compound, symmetry, functional, remark, formation energy [eV/atom]
ordered YGa₀.₂Al₀.₈, P4/mmm, OFR2, doubtful: it includes the strain energy of another functional's geometry, -0.5